Calculations on the neutral germanium vacancy (site 5 of 5) in Sn2Ge5Si in No. 6 (32-atom supercell, referenced to the pure elements) with SOGGA (remark: doubtful: it includes the strain energy of another functional's geometry) yield a defect formation energy of 2.05 eV.
With PET-OMat-S (machine-learned potential), we obtain for V3Mo in No. 63 a lowest optical phonon at the zone centre (negative if imaginary) of 168.5 cm⁻¹.
Calculations on strontium on the iridium site in iridium pernitride in No. 14 (sublattice concentration 1/12) with vdW-DF-C09 (remark: doubtful: it includes the strain energy of another functional's geometry) yield a substitution energy of 1.45 eV.
With PBEsol, we obtain for a (100) thin film of MgAgCu2 (~10 Å thick ({110} of the parent tetragonal lattice), outermost Ag replaced by Au) a mean distance to the nearest neighbour of 2.634 Å, a height between the outermost atoms of 8.028 Å and a distance from a replaced site to the nearest atom of the rest of the film of 2.654 Å.
With PET-MAD-S 1.6+D3(BJ) (machine-learned potential), we obtain for TaOsSb in No. 216 an energy of formation of -0.33 eV/atom.
With vdW-DF3-opt1, we obtain for lithium on the palladium site in Mg4Pd3 in No. 148 (sublattice concentration 1/12) (remark: doubtful) a density of states within about 0.4 eV of the Fermi level of 0.382 states/eV per atom.
Calculations on Hf2NbGa(110) in No. 123 (7.3 Å slab) with HISS yield a work function of 4.53 eV.
With PBEsol, we obtain for Sn5Se5S(100) in No. 12 (18.3 Å slab) a density of states within about 0.2 eV of the Fermi level of 0.456 states/eV per atom.
Calculations on a neutral N vacancy (next to 3 Hf and 3 Y) in Y5Hf3N8 in R-3m (32-atom cell) with TM yield a density of states within about 0.4 eV of the Fermi level of 0.228 states/eV per atom.
With HSE06, we obtain for ScZrRuAg in P4mm (remark: doubtful: it includes the strain energy of another functional's geometry) an energy of formation of -0.51 eV/atom.
Calculations on manganese on the iron site in FeRhNi6 in No. 123 (sublattice concentration 1/4) with r²SCAN (remark: doubtful: it includes the strain energy of another functional's geometry) yield a substitution energy of -0.38 eV.
Calculations on Co3Pt5(110) in No. 123 (3.8 Å slab) with r²SCAN yield a density of states within about 0.2 eV of the Fermi level of 0.875 states/eV per atom, a spin polarisation near the Fermi level of -50.52 % and a largest spin moment on one atom of 2.289 μB.
As measured, ZnO (P63mc) has an ionisation energy of 7.82 eV (photothreshold). Calculations on zinc(II) oxide(001) in No. 62 (7.8 Å slab) with HSE06 yield an ionization energy of 6.22 eV.
Calculations on Mg3CdZn4O8 in No. 5 with PBEsol yield a calculated widest gap near the Fermi level of 1.458 eV and a calculated gap between filled and empty levels of 1.458 eV.
With r²SCAN, we obtain for the (101) surface of VCo4Al5 in P4/mmm (8.3 Å film) (remark: doubtful) a density of states within about 0.2 eV of the Fermi level of 0.378 states/eV per atom, a spin polarisation near the Fermi level of 9.83 % and a largest spin moment on one atom of 1.716 μB.
Calculations on the neutral lanthanum self-interstitial in SrLaCoH6 in No. 216 (supercell size: 36 atoms) with r²SCAN (remark: doubtful) yield a net spin moment of the cell of 11 μB.
With r²SCAN, we obtain for neutral antisite germanium on the zirconium sublattice (site 1 of 2) in Zr2TiGeO8 in No. 35 (supercell size: 24 atoms) a calculated widest gap near the Fermi level of 2.452 eV and a calculated gap between filled and empty levels of 2.452 eV.
With PET-OMat-S (machine-learned potential), we obtain for Pd substituting for W in WRh3 in P63/mmc (1 in 6) a substitution energy of 1.48 eV.
Calculations on Sr4In8O15N in No. 6 with rev-vdW-DF2 yield a largest spin moment on one atom of 0.520 μB.
With HISS, we obtain for a (100) thin film of CaInN (slab thickness of about 11 Å, indexed in the ordered cell, In atoms nearest the surface replaced with Hg) a calculated band gap of 0.00 eV.
With HSE06, we obtain for Co3Si in P63/mmc a density of states within about 0.4 eV of the Fermi level of 0.494 states/eV per atom.
Calculations on InAl3N2P2(11-20) in No. 156 (3.5 Å slab) with PBEsol yield a surface energy of 0.30 J/m2.
With PBEsol, we obtain for the neutral copper vacancy in Ba3Mg2Cu2Sb4 in No. 164 (44-atom supercell, referenced to the pure elements) a defect formation energy of 0.31 eV.
With optPBE-vdW, we obtain for neutral antisite antimony on the indium sublattice (site 1 of 3) in In5As2Sb3 in No. 12 (30-atom supercell, referenced to the pure elements) (remark: doubtful: it includes the strain energy of another functional's geometry) a defect formation energy of 0.24 eV.
With r²SCAN, we obtain for Sc5PtNi4(101) in No. 123 (9.3 Å slab) a surface energy of 1.92 J/m2.
With HISS, we obtain for the (100) surface of KP in P212121 (9.0 Å film) an ionization energy of 2.75 eV.
With r²SCAN, we obtain for zirconium on the mercury site in stannite-type Cu2HgSnTe4 (sublattice concentration 1/4) a lattice constant a of 6.288 Å, a lattice constant c of 12.38 Å, a mean distance from the doped site to its 4 nearest neighbours of 2.773 Å and a change in volume per atom of 1.050 %.
With r²SCAN, we obtain for osmium on the iron site (site 1 of 2) in h-ferroferric oxide in No. 63 (sublattice concentration 1/18) (remark: not the ground state; doubtful) a lattice constant a of 2.877 Å, a lattice constant b of 9.692 Å, a lattice constant c of 9.870 Å, a mean distance from the doped site to its 6 nearest neighbours of 2.036 Å and a change in volume per atom of 0.507 %.
Calculations on CuIn3(110) in No. 11 (10.6 Å slab) with PBEsol yield a work function of 4.00 eV.
Calculations on PdAu2In6(001) in No. 71 (20.6 Å slab) with r²SCAN yield a work function of 4.38 eV.
With PBEsol, we obtain for the neutral gallium vacancy (next to 3 Al and 9 Ga) in AgGa3Al in No. 186 (40-atom supercell, referenced to the pure elements) (remark: doubtful) a defect formation energy of 0.47 eV.
With rVV10, we obtain for a two-dimensional crystal of GaSnTe in No. 166 (thickness of 2 layers) a density of states within about 0.2 eV of the Fermi level of 0.147 states/eV per atom.